A Zn atom (neighbours O at 1.84, 1.90 and 1.93 Å; H at 1.74 Å; nearest metal Ga at 2.91 Å; 1.74 Å from the defect) at interstitial H (charge 0; as H on metal; nearest metals Zn at 1.7 Å, In at 2.6 Å, In at 2.8 Å, In at 3.0 Å and Ga at 3.2 Å) in a-InGaZnO4 at a low density of 4.75 g/cm³ was studied in HSE06 on r²SCAN geometries (remark: a learned potential made the glass; the structure isn't a minimum in HSE06; this form is never the stable one in HSE06), where its net s spin on the atom (in its PAW sphere) equals -0.010 electrons, its net p spin on the atom (in its PAW sphere) equals 0.027 electrons and its net d spin on the atom (in its PAW sphere) equals 0.065 electrons.
Within LAK on r²SCAN geometries, an H atom (neighbours Zn at 1.70 Å (which has 4 O), Zn at 1.70 Å (4 O); nearest O at 2.38 and 2.62 Å) at interstitial H (charge 0; as H on metal; nearest metals Zn at 1.7 Å, Zn at 1.7 Å, Zn at 2.6 Å, Zn at 3.3 Å and Ga at 3.4 Å) in non-crystalline In–Ga–Zn oxide with [In]:[Ga]:[Zn] = 1:3:6 (remark: a learned potential made the glass; the structure isn't a minimum in HSE06; this form is never the stable one in HSE06) is found to have a net s spin on the atom (in its PAW sphere) of 0.076 electrons.